{"formula": "Fe₂Ni₅Zn", "sg": "I4/mmm, No. 139", "xc": "r2SCAN meta-GGA", "calculated E_g [eV]": 0.00}
{"formula": "Ga₂CrVO₆", "sg": "R3, No. 146", "xc": "r2SCAN+U shifted to the HSE06 gap", "static refractive index n(0)": 2.08, "ε_inf": 4.31, "refractive index at 589 nm": 2.13, "birefringence in the long-wavelength limit": 0.020, "birefringence (λ = 589 nm)": 0.021, "reciprocal dispersive power": 24}